## Hf3N4Zr3 (space group No. 12)
DFT (PBEsol) results
DOS near EF (about ±0.2 eV): 0.423 states/eV per atom

## BiPRuZn (space group No. 160)
DFT (PBE) results
DOS near EF (about ±0.2 eV): 0.532 states/eV per atom
Fermi velocity averaged over the Fermi surface: 5.802 10⁵ m/s

## rock salt titanium nitride (space group No. 225)
DFT (PBEsol) results
DOS near EF (about ±0.2 eV): 0.406 states/eV per atom
Fermi velocity averaged over the Fermi surface: 7.272 10⁵ m/s
Voigt–Reuss–Hill shear modulus: 204.3 GPa
E_VRH: 499.9 GPa
c11: 649.1 GPa
c12: 126.9 GPa
measured: shear modulus 192 GPa (cubic), Young's modulus 340 GPa, C11 631 GPa (cubic), C12 165 GPa (cubic)

## La (space group Im-3m)
PBE+D3 results
DOS near EF (about ±0.2 eV): 2.654 states/eV per atom
Fermi velocity averaged over the Fermi surface: 3.256 10⁵ m/s

## TiTaRu2 (space group Fm-3m)
DFT (PBE) results
remark: doubtful
DOS near EF (about ±0.2 eV): 0.854 states/eV per atom

## B2 GaNi (space group No. 221)
DFT (r2SCAN) results
DOS near EF (about ±0.2 eV): 0.407 states/eV per atom
Fermi velocity averaged over the Fermi surface: 7.646 10⁵ m/s
Voigt–Reuss–Hill shear modulus: 48.55 GPa
E_VRH: 133.4 GPa
c11: 196.4 GPa
c12: 165.4 GPa

## Co2GeNi2Si (space group No. 156), P = 2.5 GPa
DFT (PBE) results
DOS near EF (about ±0.2 eV): 0.760 states/eV per atom
highest spin magnetic moment among all atomic sites: 0.001 μ_B

## AgCuO4 (space group Amm2)
DFT (r2SCAN) results
DOS near EF (about ±0.2 eV): 0.671 states/eV per atom